compound; symmetry; case; method; result
Nb2TaCO2; No. 8; under uniaxial strain of +1.5% in the [010] direction; PW91; density of states within about 0.2 eV of the Fermi energy 0.522 states/eV per atom
BiGaPd3S2; No. 166; (10-10)-plane biaxial strain: +1.5%; PBE; "density of states within about 0.2 eV of the Fermi energy 0.428 states/eV per atom; E_strained − E_unstrained 1.912 meV/atom; avg. in-plane stress (+ = tension) 1.158 GPa"